Computed values

ζ-niobia, point defect C_O, at (0.11, 0.45, 0.97), Wyckoff 8f, defect E_form minimized over allowed chemical potentials by r2SCAN with HSE06 band edges → formation energy with Fermi level at valence band top (charge +4) -8.34 eV, formation energy with Fermi level at valence band top (charge +2) -1.97 eV, formation energy with Fermi level at valence band top (charge +1) 1.15 eV, formation energy with Fermi level at valence band top (charge -1) 8.07 eV, formation energy with Fermi level at valence band top (charge -2) 10.96 eV
monoclinic C12H16CaK2N12O16 (#12), point defect O_N, Wyckoff position 4g (0, 0.15, 0), in equilibrium with the host's decomposition products by r2SCAN+rVV10 with HSE06 band edges → formation energy with Fermi level at valence band top (charge +1) -1.51 eV
beta-silicon nitride (#176), point defect Er_Si, growth conditions giving the lowest defect formation energy by r2SCAN with HSE06 band edges → formation energy with Fermi level at valence band top (charge 0) 5.05 eV, formation energy with Fermi level at valence band top (charge -1) 5.73 eV
cubic Hf3N4 (I-43d), Zr on Hf's site, in equilibrium with the phases into which the crystal would decompose by r2SCAN with HSE06 band edges → formation energy with Fermi level at valence band top (charge 0) 0.58 eV
SnGeO4 (I41md), interstitial Sn, in the growth that favours it most by r2SCAN with HSE06 band edges (remark: further charges may be stable) → formation energy with Fermi level at valence band top (charge +4) -6.58 eV, formation energy with Fermi level at valence band top (charge +3) -3.90 eV, formation energy with Fermi level at valence band top (charge +2) -2.10 eV, formation energy with Fermi level at valence band top (charge 0) 3.94 eV
LaV2O6(IO3) (Pbcm), V on La's site, in equilibrium with the phases into which the crystal would decompose by r2SCAN with HSE06 band edges → formation energy with Fermi level at valence band top (charge +1) 0.85 eV, formation energy with Fermi level at valence band top (charge 0) 3.12 eV, formation energy with Fermi level at valence band top (charge -1) 6.24 eV
orthorhombic BeZnTe2 (#31), point defect Ho_Zn, growth conditions giving the lowest defect formation energy by r2SCAN+rVV10 with HSE06 band edges → formation energy with Fermi level at valence band top (charge +1) 1.06 eV, formation energy with Fermi level at valence band top (charge -1) 4.48 eV, formation energy with Fermi level at valence band top (charge -2) 7.07 eV
rhombohedral Bi6TeO12 (#148), point defect Fe_Te, growth conditions giving the lowest defect formation energy by r2SCAN+rVV10 with HSE06 band edges (remark: further charges may be stable) → formation energy with Fermi level at valence band top (charge +2) 1.12 eV, formation energy with Fermi level at valence band top (charge +1) 1.70 eV, formation energy with Fermi level at valence band top (charge 0) 3.04 eV, formation energy with Fermi level at valence band top (charge -1) 3.16 eV, formation energy with Fermi level at valence band top (charge -2) 4.74 eV, formation energy with Fermi level at valence band top (charge -3) 6.37 eV
orthorhombic ScBiO4 (#65), point defect Zr_Sc, assuming phase equilibrium with the bulk decomposition products by r2SCAN with HSE06 band edges (remark: further charges may be stable) → formation energy with Fermi level at valence band top (charge 0) 0.26 eV
monoclinic barium orthogermanate (#14), point defect Cl_O, Wyck. 4e, frac. coords 0.3 0.51 0.07, defect's lowest-energy growth limit by r2SCAN with HSE06 band edges → formation energy with Fermi level at valence band top (charge +1) -1.23 eV
Li2MgBr4 (Cmmm), Mn on Mg's site, in the growth that favours it most by r2SCAN with HSE06 band edges → formation energy with Fermi level at valence band top (charge +1) -1.11 eV, formation energy with Fermi level at valence band top (charge 0) 0.01 eV
ThNF (R-3m), F vacancy, in the growth that favours it most by r2SCAN with HSE06 band edges → formation energy with Fermi level at valence band top (charge 0) 0.52 eV
tetragonal PdDy2BaO5 (#127), point defect K_Ba, growth conditions giving the lowest defect formation energy by r2SCAN with HSE06 band edges (remark: further charges may be stable) → formation energy with Fermi level at valence band top (charge 0) 0.97 eV
Ga2GeO5 (Cmcm), interstitial Ga, in the growth that favours it most by r2SCAN with HSE06 band edges → formation energy with Fermi level at valence band top (charge +1) -0.41 eV
orthorhombic HfCa2O4 (#55), point defect Al_Hf, growth conditions giving the lowest defect formation energy by r2SCAN with HSE06 band edges → formation energy with Fermi level at valence band top (charge 0) 2.06 eV, formation energy with Fermi level at valence band top (charge -1) 3.26 eV
orthorhombic Ti2ZrPb3O9 (#25), point defect Ti_Zr, growth conditions giving the lowest defect formation energy by r2SCAN with HSE06 band edges (remark: Its formation energy is below zero at every Fermi level, so either the crystal takes up this defect in bulk, or a competing phase that would limit it isn't listed) → formation energy with Fermi level at valence band top (charge 0) -0.31 eV
YAlO3 (Pnma), Mn on Y's site, in the growth that favours it most by r2SCAN with HSE06 band edges → formation energy with Fermi level at valence band top (charge +4) 0.12 eV, formation energy with Fermi level at valence band top (charge +3) -0.81 eV, formation energy with Fermi level at valence band top (charge +2) 0.34 eV, formation energy with Fermi level at valence band top (charge 0) 1.89 eV
ilmenite-type LN (#148), point defect V_Nb, growth conditions giving the lowest defect formation energy by r2SCAN with HSE06 band edges → formation energy with Fermi level at valence band top (charge +3) 1.39 eV, formation energy with Fermi level at valence band top (charge +2) 2.36 eV, formation energy with Fermi level at valence band top (charge 0) 5.50 eV, formation energy with Fermi level at valence band top (charge -1) 8.29 eV, formation energy with Fermi level at valence band top (charge -2) 11.01 eV, formation energy with Fermi level at valence band top (charge -4) 17.39 eV
Lu2Ge2O7 (P-1), N on O's site, site 2i at 0.04 0.9 0.64, in the growth that favours it most by r2SCAN with HSE06 band edges → formation energy with Fermi level at valence band top (charge +2) -0.45 eV
monoclinic calcium metaphosphate (#9), point defect Mg_Ca, 4a site, fractional coordinates -0.0, 0.43, 0.51, growth limit where the defect forms most readily by r2SCAN with HSE06 band edges → formation energy with Fermi level at valence band top (charge +1) -0.51 eV
Hf3O3N2 (Cm), N on O's site, site 2a at 0.17 0 0.87, in the growth that favours it most by r2SCAN with HSE06 band edges (remark: further charges may be stable) → formation energy with Fermi level at valence band top (charge 0) 1.84 eV, formation energy with Fermi level at valence band top (charge -1) 2.33 eV
cubic hafnium pyrovanadate (#205), point defect Mo_V, growth conditions giving the lowest defect formation energy by r2SCAN with HSE06 band edges (remark: further charges may be stable) → formation energy with Fermi level at valence band top (charge +1) -2.80 eV, formation energy with Fermi level at valence band top (charge 0) 0.67 eV
delafossite silver indium oxide (#166), point defect Ag_i, assuming phase equilibrium with the bulk decomposition products by r2SCAN with HSE06 band edges → formation energy with Fermi level at valence band top (charge +1) 0.27 eV
Ba2TiO4 (P21/c), N on O's site, site 4e at 0.28 0.01 0.57, in the growth that favours it most by r2SCAN with HSE06 band edges (remark: further charges may be stable) → formation energy with Fermi level at valence band top (charge +1) -0.36 eV